Simulation summary

compound  space group  case  experiment  functional  remark  result
La$_2$GeCl$_2$  R$\bar{3}$m  biaxially strained by +0.8% in the (0001) plane  -  HSE06+D3  -  strain perpendicular to the (0001) plane -0.588 %
Na$_2$FeSnS$_4$  Fmm2  -  -  PET-OMat-S (machine-learned potential)  -  shear modulus (VRH average) 8.46 GPa; E$_{Hill}$ 23.58 GPa; maximum zone-centre vibrational frequency of the computational cell 303.4 1/cm; Poisson's ratio (Hill) 0.393; polycrystalline longitudinal elastic wave velocity v$_l$ 4.100 km/s; isotropic aggregate V$_S$ 1.721 km/s
Ir$_7$Pb  Fm$\bar{3}$m  -  -  r2SCAN+rVV10  doubtful: it includes the strain energy of another functional's geometry  E$_{form}$ 0.22 eV/atom
Pt$_4$Ni$_3$Sn  I4/mmm  AFM, alternating (100) planes  -  DFT-r2SCAN  -  magnetization M 0.00 μB/atom
LiBi  Pm$\bar{3}$m  -  -  DFT-PBEsol  -  volume per atom 22.6 Å3/atom
MnB$_4$  Immm  parallel spin configuration  -  WC  -  magnetization M 0.11 μB/atom
Ba$_2$ZnO$_3$  Immm  uniaxial strain ε = +2% along [100]  -  MGGAC  -  m$_e$* 0.63 m_0
1T-Gd$_2$CCl$_2$  -  -  -  HISS  doubtful  harmonic average of the effective mass of holes over crystal directions 1.050 m_0
TiZrO$_4$  C2/m  uniaxial strain ε = +1.5% along [001]  -  DFT-PBEsol  -  harmonic average of the effective mass of holes over crystal directions 2.336 m_0; median optical transition energy E$_{med}$ 6.633 eV; strain energy E$_s$ 1.456 meV/atom; uniaxial tensile stress (negative in compression) 2.510 GPa
Y$_3$GaO$_6$  Cmc2$_1$  -  -  DFT-HSE06  -  m$_e$* 0.46 m_0
Cu2CdSnTe4  I-42m  +1.2% biaxial strain in the (110) plane  -  B3PW91  -  calculated bandgap 0.82 eV
chalcopyrite AgInTe$_2$  -  biaxially strained by -0.5% in the (100) plane  unstrained AgInTe2 (chalcopyrite, I-42d): a = 6.42, c = 12.59 Å (298 K), density = 6.12 g/cm³ (X-ray)  DFT-HSE06  -  c lattice constant 12.77 Å; density ρ 5.823 g/cc; average nearest-neighbor distance 2.807 Å; min. Te–1NN distance 2.806 Å; longest center-to-vertex distance in the Te coordination polyhedron 2.810 Å; strain perpendicular to the (100) plane 0.647 %